Calculated properties

## ZrAu₂(100) surface in I4/mmm, 7.1 Å film
r2SCAN meta-GGA results
surface energy: 1.88 J/m2

## La₂CuSi₂(010) surface in C2/m, 6.3 Å film
PET-OMAD-S (machine-learned potential) results
surface energy: 1.18 J/m2

## WPt₄Cu₃(100) surface in I4/mmm, 9.7 Å film
DFT-LDA results
remark: doubtful: it includes the strain energy of another functional's geometry
surface energy: 2.83 J/m2

## WNi₃(0001) surface in P6₃/mmc, 6.3 Å film
MEAM (force field) results
surface energy: 1.79 J/m2